First-principles data

conversion of the ring species cyclo[C(CH$_2$CH$_3$)(O)CHCHCHCH]* to cyclo[C(CH$_2$CH$_3$)(O)CHCCHCH]* with release of H* onto Ir(211) / optB88-vdW//rev-vdW-DF2 (remark: the same calculation in rev-vdW-DF2 missed its lab check) / E$_a$ from the adsorbed reactant 1.07 eV